{"compound": "CaZrMn4Si4", "space_group": "C2/m", "method": "PBEsol", "mean distance from the Zr site to its 16 nearest neighbours [Å]": 3.040}